First-principles data

Calculations on an Ta atom occupying an Zr site in amorphous Ni50Zr50 (mean over sites) with PBEsol on r2SCAN geometries (remark: not checked against measurements; a learned potential made the glass; only 1 site gave a value; sites were chosen for an easy hop of the host's atom) yield a defect-pair binding energy with a neighbouring V_Zr (positive: attractive, negative: repulsive) of -0.11 eV and a migration barrier into a neighboring Zr vacancy of 0.65 eV.